First-principles data

At the r2SCAN+U level, Mg14ZnFeO16 [Pmmm] shows a square root of the per-axis mean-square displacement (MSD) of Mg at 298 K of 0.064 Å, a square root of the per-axis mean-square displacement (MSD) of Zn at 298 K of 0.066 Å, a square root of the per-axis mean-square displacement (MSD) of Fe at 298 K of 0.061 Å and a square root of the per-axis mean-square displacement (MSD) of O at 298 K of 0.064 Å.

According to r2SCAN+rVV10, SnSbSe3 [P21/m] has a square root of the per-axis mean-square displacement (MSD) of Sn at 298 K of 0.126 Å, a square root of the per-axis mean-square displacement (MSD) of Sb at 298 K of 0.122 Å and a square root of the per-axis mean-square displacement (MSD) of Se at 298 K of 0.125 Å.

At the r2SCAN+U level, rutile molybdenum dioxide shows a square root of the per-axis mean-square displacement (MSD) of Mo at 298 K of 0.051 Å and a square root of the per-axis mean-square displacement (MSD) of O at 298 K of 0.069 Å.

According to DFT (r2SCAN), sternbergite (AgFe2S3) has a square root of the per-axis mean-square displacement (MSD) of Ag at 298 K of 0.163 Å, a square root of the per-axis mean-square displacement (MSD) of Fe at 298 K of 0.115 Å and a square root of the per-axis mean-square displacement (MSD) of S at 298 K of 0.124 Å.

At the DFT (r2SCAN) level, Th2N2Se [P-3m1] shows a square root of the per-axis mean-square displacement (MSD) of Th at 298 K of 0.060 Å, a square root of the per-axis mean-square displacement (MSD) of N at 298 K of 0.077 Å and a square root of the per-axis mean-square displacement (MSD) of Se at 298 K of 0.079 Å.

At the DFT (r2SCAN) level, GdRuO4 [P-1] shows a square root of the per-axis mean-square displacement (MSD) of Gd at 298 K of 0.070 Å, a square root of the per-axis mean-square displacement (MSD) of Ru at 298 K of 0.056 Å and a square root of the per-axis mean-square displacement (MSD) of O at 298 K of 0.081 Å.

According to DFT (r2SCAN), Na2ZnPt2O6 [C2/m] has a square root of the per-axis mean-square displacement (MSD) of Na at 298 K of 0.108 Å, a square root of the per-axis mean-square displacement (MSD) of Zn at 298 K of 0.082 Å, a square root of the per-axis mean-square displacement (MSD) of Pt at 298 K of 0.059 Å and a square root of the per-axis mean-square displacement (MSD) of O at 298 K of 0.077 Å.

According to DFT (r2SCAN), Zr2FeNiSb2 [I-42d] has a square root of the per-axis mean-square displacement (MSD) of Zr at 298 K of 0.063 Å, a square root of the per-axis mean-square displacement (MSD) of Fe at 298 K of 0.062 Å, a square root of the per-axis mean-square displacement (MSD) of Ni at 298 K of 0.068 Å and a square root of the per-axis mean-square displacement (MSD) of Sb at 298 K of 0.063 Å.